Computed values

Crystal	Symmetry	System	Functional	Remark	Isotropic hyperfine constant a of yttrium-89 [MHz]	⁸⁹Y uniaxial hyperfine constant (A∥ − a_iso)/2 [MHz]
cubic Y2O3	Ia-3	vacancy of Y, charge +1, spin 1, on the Y site with 6 O at a mean 2.28 Å, about C1 symmetry, nucleus: Y with 6 O at 2.17 to 2.40 Å, 2.4 Å from the atom with the most spin	hybrid DFT (HSE06)	the state is in doubt; the isotropic part lacks core polarization	1.83	-0.30